Computed values

formula	case	method	remark	shortest distance from the molecule's N to the surface's Al [Å]	shortest distance from the molecule's H to the surface's O [Å]	elongation of the molecule's most stretched N-H bond on adsorption [%]	net Bader charge of the adsorbed molecule [e]
amorphous Al₂O₃ with 7.2 OH/nm²	benzotriazole adsorbed, supercell area of 1.11 nm²	r2SCAN+rVV10	includes a surface proton's move; one patch of a glass that a learned potential made; the slab has a lower form	2.05	1.77	4	-0.03